{"formula": "HfNbInAl", "sg": "P4mm", "xc": "HSEsol", "calculated band gap [eV]": 0.00}